Crystal	Symmetry	Case	Method	Remark	Transverse ordinary magnetoresistance Δρ/ρ_0 (three-axis mean, B × mean free path = 100 T·nm) [%]	Transverse ordinary magnetoresistance Δρ/ρ_0 (three-axis mean, B × mean free path = 1000 T·nm) [%]	Longitudinal Lorentz-force magnetoresistance Δρ/ρ_0 (three-axis mean, B × mean free path = 100 T nm) [%]	Longitudinal Lorentz-force magnetoresistance Δρ/ρ_0 (three-axis mean, B × mean free path = 1000 T nm) [%]
hexagonal CaHgPb	P6₃/mmc, hexagonal	r2SCAN-optimized geometry	LAK + Boltzmann transport with a constant mean free path	not checked against measurements	2.8	56	0.72	10
tetragonal Ba₂Bi	I4/mmm, tetragonal	r2SCAN-optimized geometry	r²SCAN + Boltzmann transport with a constant mean free path	not checked against measurements; without dispersion, so weakly bound layers or chains may lie too far apart	4.9	110	2.8	31
MnP-type ZrTe	Pnma, orthorhombic	r2SCAN-relaxed structure, b < c < a	PBEsol + Boltzmann transport with a constant mean free path	not checked against measurements	2.3	74	1.1	27
orthorhombic Li₂In	Cmcm, orthorhombic	r²SCAN geometry, c < a < b setting	LAK + Boltzmann transport with a constant mean free path	not checked against measurements	1.8	36	0.46	11
La2MgCu2	P4/mbm	r2SCAN structure	HSE06 + Boltzmann transport with a constant mean free path	not checked against measurements	3.0	71	1.4	26
orthorhombic Sc₅Pd₄Si₆	Immm, orthorhombic	structure optimized with r2SCAN, axes chosen so that c > b > a	r²SCAN + SOC + Boltzmann transport with a constant mean free path	not checked against measurements	3.5	84	1.7	32
tetragonal LaOsSi₃	I4mm, tetragonal	r2SCAN-optimized geometry	LAK + Boltzmann transport with a constant mean free path	not checked against measurements	0.61	24	0.20	6.5
Ir6Sn5B2	P-62m	r2SCAN structure	HSE06 + Boltzmann transport with a constant mean free path	not checked against measurements	3.6	98	2.1	31
tetragonal Ca₂Au₂Pb	P4/mbm, tetragonal	r2SCAN-optimized geometry	LAK + Boltzmann transport with a constant mean free path	not checked against measurements	2.6	39	0.75	9.1
δ′-Ti2N	I41/amd	r2SCAN structure	HSE06 + Boltzmann transport with a constant mean free path	not checked against measurements	1.8	37	0.60	12
hexagonal La₅RuPb₃	P6₃/mcm, hexagonal	r2SCAN-optimized geometry	r²SCAN + Boltzmann transport with a constant mean free path	not checked against measurements	4.3	110	2.4	39
rhombohedral Ni₃AuSi₆	R-3m, rhombohedral	r2SCAN-optimized geometry	r²SCAN + SOC + Boltzmann transport with a constant mean free path	not checked against measurements	1.2	48	1.0	33